First-principles data

compound; space group; method; result
Cr₂O₂BrF; Pmm2, orthorhombic; r2SCAN+U+rVV10; "nearest-neighbour Cr–F distance 1.97 Å; nearest-neighbour Cr–O distance 1.98 Å; nearest-neighbour Cr–Br distance 2.44 Å"
NaAlCr₂O₈; C2/m, monoclinic; DFT (r2SCAN); ΔE_f -2.19 eV/atom
Mg₂ZrRh₄Ga; P4/mmm, tetragonal; DFT (r2SCAN); "imaginary part of the dielectric constant due to interband transitions at 3 eV 14; imaginary part of the dielectric constant due to interband transitions at 5 eV 10"
K₂Li₂PaSe₄; C2/m, monoclinic; r2SCAN+rVV10; bulk modulus B_0 32 GPa
NaCaTlSn; F-43m; DFT (r2SCAN); "average partial charge on sodium by Bader partitioning 0.79 e; average partial charge on calcium by Bader partitioning 1.33 e; average partial charge on thallium by Bader partitioning -0.59 e; average partial charge on tin by Bader partitioning -1.53 e"
Hg(NH₂)Cl; Pmma, orthorhombic; r2SCAN+rVV10; "m_e*[100] 0.41 m0; m_e* along c 0.66 m0; electron effective mass along [010] 0.75 m0"
Cs₂NbCl₆; Fm3̄m, cubic; r2SCAN+rVV10; "average partial charge on cesium by Bader partitioning 0.88 e; average partial charge on niobium by Bader partitioning 2.20 e; average partial charge on chlorine by Bader partitioning -0.66 e"
SrMg₃TiN₄; Cm, monoclinic; DFT (r2SCAN); electron effective mass m* 1.70 m0
Tl₂SrCeS₄; P2/m, monoclinic; hybrid DFT (HSE06); calculated energy gap 1.05 eV
Nb₃RuIr₂; Cmmm, orthorhombic; DFT (r2SCAN); "Ru-site V_zz 6.01 ×10²¹ V/m²; EFG asymmetry (Ru) 0.02; magnitude of the Ru quadrupole coupling constant 66.9 MHz; highest ν_NQR(Ru) 20.1 MHz"
Ti₃NbB₄; Pm, monoclinic; DFT (r2SCAN); "Drude plasma energy ħΩ_p 4.26 eV; square root of the mean-square Fermi velocity 4.22 ×10⁵ m/s; electrical resistivity times electron MFP 11.8 ×10⁻¹⁶ Ω m²; lowest plasma frequency ω_p 3.06 eV; maximum plasma energy ħω_p 5.79 eV; resistivity × MFP along the best axis 6.41 ×10⁻¹⁶ Ω m²"
K₂HI₂O₆Cl; Pca2₁, orthorhombic; DFT (r2SCAN); "H-site V_zz 2.77 ×10²¹ V/m²; EFG asymmetry (H) 0.12; magnitude of the H quadrupole coupling constant 0.192 MHz; highest ν_NQR(H) 0.149 MHz; Cl-site V_zz 5.77 ×10²¹ V/m²; EFG asymmetry (Cl) 0.14"
Ca3Pa2ZrN6; C2/m; DFT (r2SCAN); "imaginary part of the dielectric constant due to interband transitions at 3 eV 3.8; imaginary part of the dielectric constant due to interband transitions at 5 eV 5.9"
C₂H₁₄N₂O₆P₂; P2₁/c, monoclinic; r2SCAN+rVV10 shifted to the HSE06 gap; "refractive index along the b axis at 589 nm 1.53; index of refraction at 589 nm for light polarized 10° from the c-axis 1.56; 589 nm index of refraction with vibration direction approximately normal to (100) 1.57"
Cs₃ScPu₂Se₆; C2/m, monoclinic; r2SCAN+rVV10; "effective density of states in the valence band at room temperature 1.5e+19 per cm³; splitting between the top valence band and the next same-spin band 0.16 eV; depth of the opposite-spin valence-band top below the VBM 1.26 eV"
MnSO4; P-1; r2SCAN+U shifted to the HSE06 gap; "direct absorption edge (α = 1 μm⁻¹) 5.53 eV; calculated absorption threshold measured from the band-gap energy 1.13 eV; direct absorption edge (α = 10 μm⁻¹) 6.60 eV; direct absorption coefficient at 589 nm 0.00 per μm; theoretical maximum power conversion efficiency of a 0.5 μm thick solar cell from direct absorption 0.0 %"
Cs₂RbTlCl₄; P2/m, monoclinic; r2SCAN+rVV10; "electron effective mass along [010] 0.48 m0; effective mass of electrons at an angle of 5° to [101] 0.58 m0; effective mass of electrons at an angle of 5° to [101̄] 2.5 m0"
MgZnS2; P3m1; DFT (r2SCAN); volume 21.1 Å³/atom
AcMnGeO5; C2/c; r2SCAN+U; "density-of-states mass of conduction electrons 1.7 m0; electron effective density of states (Nc) at room temperature 5.7e+19 per cm³; energy of the next same-spin conduction band above the lowest conduction band 0.05 eV; m_h 4.1 m0; DOS effective mass m*_DOS (holes) 5.6 m0; effective density of states in the valence band at room temperature 3.3e+20 per cm³"
SrCa₂MgAg₄; R3̄m, rhombohedral; DFT (r2SCAN); ΔE_f -0.21 eV/atom
C8H8Cl2CoN4S2; C2/c; hybrid DFT (HSE06); calculated energy gap 3.17 eV
SrRuAgP; P4/nmm, tetragonal; DFT (r2SCAN); volume 21.8 Å³/atom
HfNiIr; Cmcm, orthorhombic; DFT (r2SCAN); "Drude plasma energy ħΩ_p 4.36 eV; square root of the mean-square Fermi velocity 4.40 ×10⁵ m/s; electrical resistivity times electron MFP 12.2 ×10⁻¹⁶ Ω m²; lowest plasma frequency ω_p 4.25 eV; maximum plasma energy ħω_p 4.54 eV; resistivity × MFP along the best axis 11.6 ×10⁻¹⁶ Ω m²"
La₃Au₇Ga₄; C2/m, monoclinic; DFT (r2SCAN); "average partial charge on lanthanum by Bader partitioning 1.63 e; average partial charge on gold by Bader partitioning -0.84 e; average partial charge on gallium by Bader partitioning 0.25 e"
K3Ag2Br7; I4/mmm; r2SCAN+rVV10; "4d-projected local density of states at the Fermi level per eV per silver atom 0.29; 4p-projected local density of states at the Fermi level per eV per bromine atom 0.21"
ScNiIr₂; P4/mmm, tetragonal; DFT (r2SCAN); "L* 83; CIE a* 0.00; CIE 1976 b* coordinate 5; C* 5"
La₈Sb₅Te; I4̄, tetragonal; r2SCAN+rVV10; "ρλ product along the least favorable axis 30.9 ×10⁻¹⁶ Ω m²; current spin polarization -12 %"
YCoRh₂B; P4/mmm, tetragonal; DFT (r2SCAN); "average partial charge on yttrium by Bader partitioning 1.72 e; average partial charge on cobalt by Bader partitioning -0.06 e; average partial charge on rhodium by Bader partitioning -0.71 e; average partial charge on boron by Bader partitioning -0.24 e"
Rb₂TbErTe₄; P2/m, monoclinic; r2SCAN+rVV10; "nearest-neighbour Er–Te distance 3.07 Å; nearest-neighbour Tb–Te distance 3.10 Å; nearest-neighbour Rb–Te distance 3.60 Å"
LaRh₃As; I4mm, tetragonal; DFT (r2SCAN); ρλ product along the least favorable axis 18.8 ×10⁻¹⁶ Ω m²
Ni₆GaSi; P4/mmm, tetragonal; DFT (r2SCAN); "3p orbital population per Si atom (occupied states) 3.0; silicon 3p band centre (filled states only, Fermi level at zero) -5.10 eV"
BiScWO₆; P3̄1c, trigonal; DFT (r2SCAN); VB1–VB2 splitting 1.18 eV